Calculated properties

crystal & symmetry & system & functional & electron affinity [eV] \\
\hline
Zr$_2$O(AsO$_4$)$_2$ & C2/m, monoclinic & (100) surface, terminated by ZrO$_3$ over O, from the bulk band edges & hybrid DFT (HSE06) & 2.02 \\